Calculated properties

crystal, space group, functional, remark, energy of mixing from TlAlPo2 and InAlPo2 in the I4/mcm structure [meV/atom]
Al₂InPo₄Tl, No. 97, GGA-PBEsol, doubtful: the cell and its end members may not have kept one structure, 1.141